compound & space group & case & functional & remark & result \\
\hline
molybdenum interstitial in amorphous La2O3 & - & charge +4, Fermi level at mid-gap, mean over cells' lowest sites & r2SCAN & not checked against measurements; a learned potential made the glass; the glass settled further in some cells & solution energy (against bulk Mo) -0.02 eV; solution energy (against a free Mo atom) -5.64 eV \\
Al3Sc & Pm-3m & W on Al's site & PBEsol on r²SCAN geometries & not checked against measurements & solution energy (against bulk W and bulk Al) 1.36 eV \\
ruthenium interstitial in amorphous WSi2 & - & relaxed from the largest voids, mean over sites & PBEsol on r²SCAN geometries & not checked against measurements; a learned potential made the glass & solution energy (against bulk Ru) -1.36 eV \\
amorphous SiO2 of low density & - & one Ar atom, at one cell's lowest site, centred 3.37 Å from the nearest atom of the undisturbed glass, closest contact Ar to O 3.38 Å & r²SCAN on r²SCAN+rVV10 geometries & not checked against measurements; the glass is a bond-switching model & solution energy (from the free gas, negative if bound) -0.07 eV \\
hexagonal cobalt (Co) & P63/mmc & N in an interstitial position, ferromagnetic, most stable site, N next to 6 Co, N taken from N2 gas & PBEsol on rescaled RPBE geometries & the same calculation in RPBE missed its lab check on heats of solution & solution energy (without zero-point energy) 0.11 eV; solution energy (with zero-point energy from RPBE) 0.13 eV \\
cubic zirconium nitride (ZrN) & Fm-3m & Ag-for-N substitution & optB86b-vdW on r²SCAN geometries & not checked against measurements & solution energy (against bulk Ag and N2) 8.08 eV \\
ruthenium interstitial in amorphous SiOCN with 11% hydrogen & - & charge +2, Fermi level at mid-gap, mean over cells' lowest sites & HSE06 on r²SCAN geometries & not checked against measurements; the glass is a bond-switching model & solution energy (against a free Ru atom) -0.02 eV \\
Si32P4O74 supercell representing PSG with Si/P = 8 & - & one H2 molecule, at one cell's lowest site, centred 2.94 Å from the nearest atom of the undisturbed glass, closest contact H to O 2.60 Å & r²SCAN on r²SCAN+rVV10 geometries & not checked against measurements; the glass is a bond-switching model & solution energy (from the free gas, negative if bound) -0.03 eV \\